Ba2GeO4 in Fddd (on the lattice of Ba2SiO4) was studied in PBEsol, where its static relative permittivity equals 10.0. Within PBEsol, Br6GaPbTl in P3 is found to have a static relative permittivity of 14.7. Within r2SCAN+D4, BeCd2S4Zn in P-42m is found to have a static relative permittivity of 8.8. Within r²SCAN, Au3C6LiNa2 in R32 is found to have a static relative permittivity of 6.8. Al4As4InP in R3m (-1.5% uniaxial deformation along [0001]) was studied in PBEsol (remark: doubtful), where its static relative permittivity equals 12.2. CsInO8W2 in P-3m1 ((10-10)-plane biaxial strain: -2%) was studied in PBEsol, where its static relative permittivity equals 5.9. H6LiMgRh in F-43m was studied in PBEsol, where its static relative permittivity equals 13.8. Within r²SCAN, Ba4Se2BrCl3 in Cm (on the lattice of Sr4Se2BrCl3) is found to have a static relative permittivity of 7.7. Experiment gives Ga2O4Sr (phase not stated) a static permittivity of 9.2 (ceramic, at microwave frequency, sintered at 1275 C). Ga2O4Sr in Fd-3m was studied in r²SCAN, where its static relative permittivity equals 12.4. Ca2GeO6Si in Fm-3m (cell parameters taken from Sr2SiGeO6) was studied in r²SCAN, where its static relative permittivity equals 42.1. Within PBEsol, RbBaSb in F-43m (remark: doubtful) is found to have a static relative permittivity of 9.9. Within PBEsol, B3 BeS is found to have a static relative permittivity of 7.2.